Calculated properties

* BeO (space group F-43m): DFT-r2SCAN temperature derivative of the energy gap near 300 K at constant lattice parameters, from r2SCAN lattice dynamics -0.261 meV/K
* thallium calcium bromide (space group Cmcm): DFT-r2SCAN temperature derivative of the energy gap near 300 K at constant lattice parameters, from r2SCAN lattice dynamics -1.291 meV/K